We ran r2SCAN on HSE06 geometries on Sn on Ga's site next to interstitial H in wurtzite GaN (P63mc) (charge +1, spin 1/2, about Cs symmetry, nucleus: Ga with 4 N at 1.93 to 1.97 Å, 3.2 Å from the atom with the most spin) (remark: this charge is never the stable one; the isotropic part lacks core polarization; in a test radical the isotropic part was over 25% off the all-electron value) and found that its isotropic ⁶⁹Ga hyperfine coupling a is -12.3 MHz and its axial ⁶⁹Ga hyperfine coupling b (A∥ = a + 2b) is -0.80 MHz.